Calculated properties

Within LDA, wurtzite GaN containing 25 at.% lutetium relative to total cations (zero external stress, random alloy modelled by one Ga₃₆Lu₁₂N₄₈ SQS) (remark: not checked against measurements) is found to have a piezoelectrically stiffened longitudinal sound velocity along the c axis of 6.13 km/s.